Simulation summary

formula  symmetry  method  average volume per atom [Å³/atom]
hexagonal Ga2GeN  P6_3/mmc  r2SCAN  14